Calculated properties

Compound  Symmetry  Theory  Result
delafossite CuCoO2  R-3m  hybrid DFT (HSE06)  electronic dielectric constant 7.01; refraction index 2.65; birefringence δ 0.358; sub-bandgap reflectance 0.204; optical polarizability 6.25 Å³ per formula unit
AlGaMgTe₃Se  #1  r²SCAN and r²SCAN+rVV10  electronic dielectric constant 6.72; ionic dielectric constant 2.54; refraction index 2.59; birefringence δ 0.087; sub-bandgap reflectance 0.196; optical polarizability 33.2 Å³ per formula unit